First-principles data

Crystal  Symmetry  System  measured  Functional  Remark  Result
Ti₄AgIn  Cmmm, orthorhombic  -  -  DFT (r2SCAN)  -  formation energy from the elements -0.1 eV atom⁻¹
La₇Nb₃W₄O₃₀  R3, rhombohedral  -  -  r2SCAN with the gap of HSE06, with independent particles  -  largest principal refractive index in the long-wavelength limit 2.24; oscillator energy in the single-oscillator model of refractive index dispersion 8.4 eV
K₆Si₁₀O₂₃  Amm2, orthorhombic  -  -  DFT (r2SCAN)  -  bulk modulus B 38 GPa
CrGeO₄  Cmmm, orthorhombic  -  -  r2SCAN, Reuss's bound at 300 K  -  BR (300 K, r2SCAN) 227.2 GPa
LiVF₃  R3c, rhombohedral  -  -  DFT (r2SCAN)  -  phonon mean free path at which the normalized cumulative κL reaches 0.5 (BTE with r2SCAN, T = 300 K) 10.7 nm; Γ_4ph/Γ_total of heat-carrying phonons at 300 K (r2SCAN, BTE) 24.4 %
BaZnO₂  P3₁21, trigonal  -  -  DFT (r2SCAN)  without LO-TO splitting  maximum zone-center phonon frequency (no LO-TO splitting) 624 1/cm
Sc₂Zn  I4/mmm, tetragonal  -  -  vdW-DF3-opt2  -  net spin moment 0.0 μB/atom
AgUF₆  P4₂/m, tetragonal  -  -  r2SCAN+U  -  elastic shear modulus 16 GPa; Young's modulus of elasticity 43 GPa
In₂Ta₃Cl₉  C2/m, monoclinic  -  -  hybrid DFT (HSE06)  -  calculated smallest valence-to-conduction band separation at the same k-point 1.86 eV
YMoO₃  Pnma, orthorhombic  -  -  hybrid DFT (HSE06)  without spin-orbit coupling  n-type Fermi surface complexity factor Nv*K* from HSE06 0.9; minimum eigenvalue of the electron effective mass tensor at the HSE06 level 0.95 m_0; HSE06 electron effective mass along the heaviest direction 1.47 m_0; minimum vertical separation between the two lowest conduction bands near the CBM (HSE06) 0.31 eV; assured electron Fermi-surface complexity factor Nv*K* at the HSE06 level 0.9; assured conduction-band density of states effective mass at the HSE06 level 1.11 m_0
Ir₂SnSb  P-6m2, hexagonal  -  -  r2SCAN+rVV10  -  formation energy from the elements -0.3 eV atom⁻¹
NdRe₂Fe₁₀  Immm, orthorhombic  -  -  r2SCAN+DMFT at 600 K with a fixed double counting  -  relative change in resistivity for a tenfold reduction in the assumed scattering rate 8 %; electronic thermal conductivity κe in the paramagnetic state at 600 K from DMFT 15.3 W/mK
Cu2SiSe2S  Cmc21  -  -  DFT (r2SCAN)  -  highest principal lattice thermal conductivity (LTC) at 300 K from an r2SCAN phonon BTE calculation 4.67 W/mK
alpha-Sr2VO4  I4/mmm  (001) surface  -  DFT (r2SCAN)  -  WF 2.0 eV
Nb3Ga2  P4/mbm  -  -  DFT (r2SCAN)  -  bulk modulus B 179 GPa
Ba₂VO₄  P2₁/c, monoclinic  -  -  DFT (r2SCAN)  the magnetic order is undecided  largest atomic magnetic moment 0.67 μ_B; μ_0M_s 0.10 T; lowest energy among non-FM spin configurations, referenced to FM 0.0 meV per magnetic atom
BaMg2S3  Immm  -  -  r2SCAN+rVV10  -  net spin moment 0.0 μB/atom
Mg₂ZnO₃  Immm, orthorhombic  -  -  hybrid DFT (HSE06)  -  calculated smallest valence-to-conduction band separation at the same k-point 5.38 eV; ρ 4.75 g/cm3; decomposition energy (negative if stable) 40 meV per atom
low-temperature Li₃AsO₄  -  -  -  r2SCANh  -  high-frequency dielectric constant 2.61; frequency of the lowest Γ-point optical mode 135 1/cm; highest zone-centre vibrational frequency including the LO shift 918 1/cm
Ca₄Ni₃In₁₆  Pmm2, orthorhombic  -  -  Meep, on r2SCAN  -  dense L/S contrast of the mask 93.5 %; mask-induced best-focus difference between two pitches 17.6 nm
Zn₂SiO₄ phase II  -  -  Zn2SiO4 (willemite, R-3): band gap 5.4 eV  hybrid DFT (HSE06)  -  calculated band gap 4.7 eV
BaPtGaSn2  I4mm  (100) surface  -  DFT (r2SCAN)  -  γ_surf 0.7 J m-2
Sc₄Pt₂In₅  Pbam, orthorhombic  -  -  DFT (r2SCAN)  -  net spin moment 0.0 μB/atom
La₃BiO  Pm-3m, cubic  -  -  the bands' velocities (r2SCAN, with PBEsol's spin-orbit correction)  -  plasma energy ħω_p calculated with r2SCAN, including any SOC shift 5.01 eV